Computed values

[PBEsol] ScMoB2 in Amm2, neutral Sc-on-Mo antisite defect (ScMo), 28-atom simulation cell, with respect to the elemental phases: E_f = 0.7 eV
[PET-OMat-S (machine-learned potential)] Ag3Cu in P4/nmm, neutral Ag vacancy defect (VAg) (site 2 of 3), 32-atom host supercell, Cu-rich regime: E_f = 0.7 eV
[HSE06] Ta3Sn in Pm-3n, Bi substituting for Ta, 1 in 24: electronic density of states near the Fermi level (within about 0.4 eV) = 0.541 states/eV per atom
[GFN1-xTB (tight binding)] Ge7Si5C2 in R3m, Sn substituting for Ge (site 7 of 7), 1 in 21: electronic density of states near the Fermi level (within about 0.4 eV) = 0.115 states/eV per atom
[HSE06] W3VS5Se3 in Pm: electronic density of states near the Fermi level (within about 0.4 eV) = 0.190 states/eV per atom
[HSE06] Sr2SnS3 in C2/c, (001) surface, 4.0 Å film: conduction band minimum below the vacuum level = 2.6 eV
[LDA] Cs2PtF4Cl2(100) surface in I4/mmm, slab thickness = 7.0 Å: conduction band minimum below the vacuum level = 4.6 eV
[PBEsol] MnSe (manganese selenide) in P6_3/mmc (remark: not the ground state): net spin moment = 1.9 μB per atom
[HSE06] SrHfPd2 in P4/mmm: calculated electronic band gap = 0.0 eV
[r2SCAN+rVV10+SOC] In2Ga3PAs4 in Imm2: calculated electronic band gap = 0.5 eV
[r2SCAN+rVV10] MnZn2N3(100) surface in Cmc2_1, slab thickness = 9.4 Å (remark: not the ground state): VBM depth below vacuum = 4.6 eV
[PBEsol] Ba2TaO4 in I4/mmm, neutral Ba vacancy defect (VBa), supercell size: 35 atoms: mean outward NN displacement Δr around the defect = 0.108 Å, maximum host-atom displacement = 0.188 Å
[HISS] α-PbO2-type germanium dioxide: Debye temperature from elastic wave velocities = 799.1 K; vs measured: GeO2 (tetragonal, P42/mnm): Debye temperature 870 K
[r2SCAN+D4] Cd2Zn3S2Se3 in R3m: volume = 23 Å³/atom
[PBEsol] Sc6Zn5Sn(010) surface in Cmmm, slab thickness = 21.3 Å: work function φ = 3.8 eV
[LDA] Ca2PtAu in Amm2, neutral Ca vacancy defect (VCa) (next to 3 Au and 4 Pt), 24-atom simulation cell, with respect to the elemental phases (remark: doubtful: it includes the strain energy of another functional's geometry): E_f = 4.1 eV